Calculated properties

Task: estimate the r2SCAN result for Cr on Ga's site at the perfect screw dislocation in GaAs (space group F-43m) (Burgers vector 1/2⟨110⟩, line along ⟨110⟩, core structure: glide set, reconstructed with a double period, one defect per 16.0 Å of line) (remark: not checked against measurements).
Answer: charge transition level ε(0/-1) at the dislocation core, relative to the bulk VBM 0.38 eV, charge transition level ε(+1/0) in the bulk, relative to the VBM 0.17 eV and charge transition level ε(0/-1) in the bulk, relative to the VBM 0.65 eV